{"formula": "tetragonal Nb4Mo", "sg": "I4/m", "case": "biaxial ε_∥ = -0.5%, (001) plane", "xc": "DFT (r2SCAN)", "lowest zone-center optical phonon frequency (negative if imaginary) [cm^-1]": 161.8}
{"formula": "tetragonal LiCuGa2Se4", "sg": "I-4", "xc": "DFT-PBEsol", "lowest zone-center optical phonon frequency (negative if imaginary) [cm^-1]": 63.10}